Q: What does PBE0-D3(BJ)//ωB97X-D3(BJ) give for the initial complex formed between SiH2Cl2 and (CH3)2NNH2 in the gas phase before protolytic cleavage to SiHCl2NHN(CH3)2 and H2 (singlet) (remark: not checked against measurements)?
A: The enthalpy at 298 K relative to the separated reactants is -35.1 kJ/mol.

Q: What does r2SCAN-D4//ωB97X-D3(BJ) give for the reactant complex of the gas-phase protolysis RhCp(CO)2 + HCOOH → Rh(HCOO)(CO)2 + CpH (singlet) (remark: not checked against measurements)?
A: The enthalpy at 298 K relative to the separated reactants is -30.1 kJ/mol.

Q: What does r2SCAN-D4//ωB97X-D3(BJ) give for the prereaction complex for HfI4(g) + SiH(NH2)3(g) → HfHI3(g) + SiI(NH2)3(g) (singlet; second reactant: a molecular model of a hydride on nitride; surface modeled: silicon nitride) (remark: not checked against measurements)?
A: The enthalpy at 298 K relative to the separated reactants is -78.6 kJ/mol.

Q: What does PW6B95-D3(BJ)//ωB97X-D3(BJ) give for the product complex of the gas-phase ligand exchange ScBr3 + AlI3 → ScBr2I + AlBrI2 (singlet) (remark: not checked against measurements)?
A: The enthalpy at 298 K relative to the separated reactants is -152.4 kJ/mol.

Task: estimate the r2SCAN-D4//ωB97X-D3(BJ) result for an intermediate in the gas-phase ligand metathesis NbCl5 + AlH(CH3)2 → NbHCl4 + Al(CH3)2Cl (singlet, with both the old and the new bonds) (remark: not checked against measurements).
Answer: enthalpy at 298 K relative to the separated reactants -134.7 kJ/mol

Task: estimate the PW6B95-D3(BJ)//ωB97X-D3(BJ) result for the reactant-side complex (gas-phase oxidative addition, CuCl + SiH2Cl2 → CuH(SiHCl2)Cl) (singlet) (remark: not checked against measurements).
Answer: enthalpy at 298 K relative to the separated reactants -83.3 kJ/mol

Task: estimate the r2SCAN-D4//ωB97X-D3(BJ) result for the reactant complex of the gas-phase ligand exchange AlF3 + SiH3N(CH3)2 → Al(N(CH3)2)F2 + SiH3F (singlet) (remark: not checked against measurements).
Answer: enthalpy at 298 K relative to the separated reactants -167.9 kJ/mol

Task: estimate the PBE0-D3(BJ)//ωB97X-D3(BJ) result for the product complex for the gas-phase silylation reaction TaF5 + SiHCl3 → Ta(SiCl3)F4 + HF (singlet) (remark: not checked against measurements).
Answer: enthalpy at 298 K relative to the separated reactants 119.0 kJ/mol